Simulation summary

TlBa2SbO6 [Fm-3m] was studied in r²SCAN, where its O2 release energy equals 3.12 eV per molecule and its relative mass loss Δm/m_0 for the first O2 release step equals 2.3 %.

Within r²SCAN+U, Rb2KCrO4 [P-1] is found to have an O2 release energy of 6.52 eV per molecule and a relative mass loss Δm/m_0 for the first O2 release step of 3.3 %.

BaPtO3 [Pm-3m] was studied in vdW-DF3-opt2 (remark: the crystal is unstable), where its O2 release energy equals -1.94 eV per molecule.

Within r²SCAN, Ra3PbO5 [P4/ncc] (remark: the crystal is unstable) is found to have an O2 release energy of 2.68 eV per molecule.

Ba3SrLu2Bi2O12 [P-4m2] was studied in r²SCAN (remark: the crystal is unstable), where its O2 release energy equals 2.41 eV per molecule.

Within r²SCAN, ilmenite-type CaPbO3 is found to have an O2 release energy of 1.12 eV per molecule and a relative mass loss Δm/m_0 for the first O2 release step of 1.8 %.

Within r²SCAN, Na2Li2PbO4 [C2] (remark: the crystal is unstable) is found to have an O2 release energy of 2.82 eV per molecule.

Within r²SCAN+rVV10, Ba2LaBiO6 [C2/m] is found to have an O2 release energy of 3.85 eV per molecule and a relative mass loss Δm/m_0 for the first O2 release step of 2.2 %.

Within vdW-DF3-opt2, beta-Cu2P2O7 [C2/m] is found to have an O2 release energy of 3.99 eV per molecule.

Within r²SCAN, KLi3PbO4 [P-1] is found to have an O2 release energy of 2.48 eV per molecule and a relative mass loss Δm/m_0 for the first O2 release step of 2.2 %.

CsRbCrO4 [C2/m] was studied in r²SCAN (remark: the crystal is unstable), where its O2 release energy equals 4.56 eV per molecule.

Ra2NdBiO6 [R-3m] was studied in r²SCAN (remark: the crystal is unstable), where its O2 release energy equals 1.71 eV per molecule.

Sr2ZrSnO6 [P21/c] (species: O2) was studied in r²SCAN, where its O2 release energy equals 6.61 eV per molecule and its relative mass loss Δm/m_0 for the first O2 release step equals 6.7 %.

Mg5Ni2O8 [Immm] (species: O2) was studied in r²SCAN, where its O2 release energy equals 1.66 eV per molecule and its relative mass loss Δm/m_0 for the first O2 release step equals 3.3 %.

Within r²SCAN+rVV10, MnSnO4 [P2/c] (species: O2) is found to have an O2 release energy of 3.56 eV per molecule and a relative mass loss Δm/m_0 for the first O2 release step of 2.7 %.

TlAcO3 [Pnma] was studied in r²SCAN, where its O2 release energy equals 1.98 eV per molecule and its relative mass loss Δm/m_0 for the first O2 release step equals 1.7 %.